## low-cristobalite SiO2(101) carrying 4.9 single (Q³) SiOH groups per 100 Å², reaction O-Ta(NMe2)4* + N2H4 → O-Ta(NMe2)3(NHNH2)* + HNMe2 (co-reactant's ligand exchange; following O-H* + Ta(NMe2)5 → O-Ta(NMe2)4* + HNMe2; the grafted Ta is bonded to one O of the surface), 1.63 nm² cell
r2SCAN+rVV10 results
remark: the saddle covers only a later part of the step
saddle-point distance R(Ta···N) of the bond formed in the reaction: 2.25 Å
saddle-point distance R(H···O) of the bond formed in the reaction: 1.28 Å
saddle-point distance R(H···N) of the bond formed in the reaction: 1.02 Å
TS bond length of the scissile N-H bond: 1.21 Å
TS bond length of the scissile O-H bond: 4.06 Å
TS bond length of the scissile Ta-N bond: 2.44 Å